HgSc2O4 [#227] was studied in r2SCANh, where its heat of formation equals -2.85 eV/atom.
Within r²SCAN, Cs4RuO5 [#5] is found to have a heat of formation of -1.45 eV/atom.